| compound | system | theory | remark | result |
|---|---|---|---|---|
| clean tetragonal SrTiO3(001) with TiO2 as the outermost layer | etch step CF4(g) → CF2 (on 1 O) + 2 F (each on 1 Ti) (CF4 breaking its C-F bond), 1.21 nm² cell | r2SCAN+rVV10 | not checked against measurements | adsorption energy of the unreacted molecule (negative = exothermic) -0.35 eV; reaction energy from the separated reactants to the product -2.18 eV |
| Si(111):H with one H per top Si | etch step (*Si)GeHF2 + H2O(g) → *SiH + GeHF2(OH)(g) (H2O breaking the last Ge-Si back bond), 1.15 nm² cell | ωB97M-V//r2SCAN+rVV10 | not checked against measurements | adsorption energy of the unreacted molecule (negative = exothermic) -0.29 eV; energy of the separated products relative to the separated reactants 0.13 eV; reaction energy to the adsorbed products, referenced to the separated reactants, excluding desorption -0.09 eV; energy of the desorbed gaseous product relative to its adsorbed state 0.22 eV |
| OH-terminated amorphous HfO2 (6.7 OH/nm²) | reaction O-H* + MoO2Cl2 → O-MoO2Cl* + HCl (first ligand exchange), 1.19 nm² cell | r2SCAN+rVV10 | not checked against measurements; one patch of a glass that a learned potential made | precursor-state adsorption energy before reaction (negative = bound) -1.92 eV; E_rxn at the most stable site found (separated products vs. separated reactants) -1.22 eV |
| β-Si3N4(0001) with 6.0 NH2 and 6.0 NH per nm² | reaction Hf-N-H* + SiH2Cl2 → Hf-N-SiH2Cl* + HCl (next cycle's ligand exchange; following N-H* + HfCl4 → N-HfCl3* + HCl and then N-HfCl3* + NH3 → N-HfCl2(NH2)* + HCl and then N-HfCl2(NH2)* + NH3 → N-HfCl(NH2)2* + HCl and then N-HfCl(NH2)2* + NH3 → N-Hf(NH2)3* + HCl; the grafted Hf is bonded to one N and two NH2 of the surface), 1.50 nm² cell | rev-vdW-DF2//r2SCAN+rVV10 | not checked against measurements | precursor-state adsorption energy before reaction (negative = bound) -1.65 eV; E_rxn at the most stable site found (separated products vs. separated reactants) -0.34 eV |
| clean GaAs(111)A-(2×2) surface | reaction In(CH3)3(g) → In(CH3)2* + CH3* (dissociative adsorption; In(CH3)2 goes to the As atom and CH3 to the Ga atom) at two bonded surface atoms (bare Ga and bare As), 1.66 nm² cell | rev-vdW-DF2//r2SCAN+rVV10 | not checked against measurements | precursor-state adsorption energy before reaction (negative = bound) -0.61 eV; reaction energy relative to the separated reactants -1.26 eV |
| Si0.5Ge0.5(100)-(2×1), with one Cl on each dimer atom | etch step (*Ge)(*GeCl)(*Si)SiCl + HCl(g) → (*Ge)(*Si)SiCl2 + *GeHCl (HCl breaking the Si-Ge dimer bond), 1.22 nm² cell | HSE06-D3(BJ)//r2SCAN+rVV10 | not checked against measurements; one random arrangement of the alloy | adsorption energy of the unreacted molecule (negative = exothermic) -0.18 eV; reaction energy from the separated reactants to the product -0.13 eV |
| OH-terminated amorphous InGaZnO4 (6.9 OH/nm²) | reaction O-SnMe3* + H2O → O-SnMe2(OH)* + CH4 (co-reactant's ligand exchange; following O-H* + SnMe4 → O-SnMe3* + CH4; the grafted Sn is bonded to one O of the surface), 1.16 nm² cell | RPBE//r2SCAN+rVV10 | not checked against measurements; one patch of a glass that a learned potential made | precursor-state adsorption energy before reaction (negative = bound) 0.13 eV; reaction energy with both reactants and products at infinite separation -0.88 eV; reaction energy to the adsorbed product state, referenced to the separated reactants, before desorption -0.77 eV; energy needed to release the adsorbed product into the gas phase -0.10 eV |
| otherwise H-covered 4H-SiC(000-1) with bilayer steps | reaction SiH3CH3(g) → SiH2CH3* + H* (dissociative adsorption) at two neighbouring atoms of a step's edge (bare Si and bare Si), 2.62 nm² cell | r2SCAN+rVV10 | not checked against measurements; a structure isn't fully relaxed; its electronic state is in doubt | precursor-state adsorption energy before reaction (negative = bound) -0.26 eV; reaction energy relative to the separated reactants -2.91 eV |